{"compound": "amorphous silicon nitride with excess silicon and 13 at.% incorporated H (SiN:H, simulated as Si52N56H16)", "system": "reaction Si-N + HBr → Si-Br + H-N of one molecule with one Si-N bond, at one 1.78 Å bond picked for a low transition state, with the attacked Si bonded to 3 N and 1 Si, and the leaving N to 3 Si at angles of 103° and 113° to the bond, at the transition state", "method": "r²SCAN+rVV10", "remark": "the glass is a bond-switching model; the attacked bond doesn't fully break", "Bader atomic charge Q of the attacked silicon centre [e]": 2.67, "partial charge (Bader) on the leaving N [e]": -2.19, "atoms-in-molecules (AIM) net charge of the molecule's bromine [e]": -0.46, "QTAIM charge of the transferred H atom [e]": 0.34}
{"compound": "monoclinic HfO2", "space_group": "P2_1/c, no. 14", "system": "S(O)–Ba(Hf) center, charge -1, spin 1/2, on the O site with 3 Hf at a mean 2.08 Å, about C1 symmetry, nucleus: Hf with 7 O at 2.05 to 2.24 Å and 1 S at 2.71 Å, 2.71 Å from the atom with the most spin", "method": "HSE06", "remark": "this charge is never the stable one; the isotropic part lacks core polarization", "¹⁷⁷Hf principal hyperfine coupling constant (smallest in magnitude) [MHz]": -10.8, "intermediate-magnitude principal value of the ¹⁷⁷Hf hyperfine tensor [MHz]": -11.5, "hafnium-177 hyperfine interaction tensor eigenvalue farthest from zero [MHz]": -12.1}
{"compound": "Al3Pt2", "space_group": "P-3m1, no. 164", "system": "freestanding 3.11 nm thick membrane with (0001) surface orientation, made, 30 atomic layers thick, terminated on each side by Al 0.97 Å above the next Pt plane before relaxation, current in the [11-20] direction at 300 K", "method": "PBEsol on rescaled r²SCAN geometries", "remark": "not checked against measurements", "G_ball/W (ΔEF = -0.2 eV) [G₀/nm]": 20.5, "G_ball/W (ΔEF = -0.1 eV) [G₀/nm]": 20.1, "G_ball/W (ΔEF = +0.1 eV) [G₀/nm]": 17.8, "G_ball/W (ΔEF = +0.2 eV) [G₀/nm]": 16.6}
{"compound": "Ga2O3 (amorphous)", "system": "one Ar atom, at one cell's bottleneck, in a ring of 5 Ga and 5 O atoms, centred 1.69 Å from the nearest atom of the undisturbed glass, closest contact Ar to O 2.38 Å", "method": "rev-vdW-DF2 on r²SCAN+rVV10 geometries", "remark": "not checked against measurements; a learned potential made the glass; bonds of the glass change", "permeation barrier (highest point on the lowest-barrier path through the glass, relative to the free gas) [eV]": 4.11, "activation energy for diffusion, from the most stable site to the top of the easiest path through the glass [eV]": 3.34}